* Al1 Y2 Zn6 [C2/m, monoclinic]: r²SCAN Im ε<sub>inter</sub> at ħω = 0.5 eV 66, Im ε<sub>inter</sub> at ħω = 0.75 eV 61, Im ε<sub>inter</sub> at ħω = 1 eV 45, Im ε<sub>inter</sub> at ħω = 1.25 eV 32, Im ε<sub>inter</sub> at ħω = 1.5 eV 23, Im ε<sub>inter</sub> at ħω = 2 eV 19
* Y2RuAl4Ge2 [I4/mmm]: r²SCAN Im ε<sub>inter</sub> at ħω = 3 eV 14, Im ε<sub>inter</sub> at ħω = 5 eV 11